Simulation summary

α-cristobalite SiO2(101) with 4.9 single silanols per nm², reaction Ta-O-H* + SiCl4 → Ta-O-SiCl3* + HCl (next cycle's ligand exchange; following O-H* + TaCl5 → O-TaCl4* + HCl and then O-TaCl4* + H2O → O-TaCl3(OH)* + HCl and then O-TaCl3(OH)* + H2O → O-TaCl2(OH)2* + HCl and then O-TaCl2(OH)2* + H2O → O-TaCl(OH)3* + HCl and then O-TaCl(OH)3* + H2O → O-Ta(OH)4* + HCl; the grafted Ta is bonded to one O and one OH of the surface), 1.63 nm² cell | transition-state theory on HSE06-D3(BJ)//r2SCAN+rVV10 (remark: r2SCAN+rVV10 missed its lab check on barriers) | log10 of the rate constant of crossing the barrier in s⁻¹ (from the adsorbed state, 300 °C) 8.3 | log10 of the rate constant of crossing the barrier in s⁻¹ (from the adsorbed state, 400 °C) 9.1
amorphous Si2N2O with 1.7 NH2, 3.4 OH and 3.4 NH per nm², reaction NH2* + MeOH → OMe* + NH3 (surface group's replacement), cell area 1.18 nm² | transition-state theory on r2SCAN+rVV10 (remark: not checked against measurements; a more strongly bound state lies off this path; its edge-sharing tetrahedra may be unusually reactive; one patch of a glass that a learned potential made; the gas binds more strongly elsewhere, from where a barrier would be higher) | log10 of the rate constant of crossing the barrier in s⁻¹ (from the adsorbed state, 100 °C) -1.6 | log10 of the rate constant of crossing the barrier in s⁻¹ (from the adsorbed state, 200 °C) 1.3 | log10 of the rate constant of crossing the barrier in s⁻¹ (from the adsorbed state, 300 °C) 3.2 | log10 of the rate constant of crossing the barrier in s⁻¹ (from the adsorbed state, 400 °C) 4.6
(0001) face of beta-Si3N4 carrying 6.0 NH2 and 6.0 NH groups per square nanometer, etch step (*N)2(*NH)Si(CH3) + HCl(g) → (*N)2(*NH)SiCl + CH4(g) (HCl replacing CH3), cell area 1.50 nm² | transition-state theory on r2SCAN+rVV10 (remark: this method missed its lab check on barriers; a higher saddle may lie on the way; a proton is already shared or passed in the adsorbed state; the saddle may be that of another motion) | log10 of the rate constant of crossing the barrier in s⁻¹ (from the adsorbed state, 25 °C) -19.3 | log10 of the rate constant of crossing the barrier in s⁻¹ (from the adsorbed state, 250 °C) -4.8 | log10 of the rate constant of crossing the barrier in s⁻¹ (from the adsorbed state, 600 °C) 2.9
hydroxylated α-Al2O3(0001), with 15.3 bridging OH per nm², reaction O-H* + SiBr4 → O-SiBr3* + HBr (first ligand exchange), 1.37 nm² cell | transition-state theory on rev-vdW-DF2//r2SCAN+rVV10 (remark: r2SCAN+rVV10 missed its lab check on barriers) | log10 of the rate constant of crossing the barrier in s⁻¹ (from the adsorbed state, 300 °C) 4.8 | log10 of the rate constant of crossing the barrier in s⁻¹ (from the adsorbed state, 400 °C) 5.9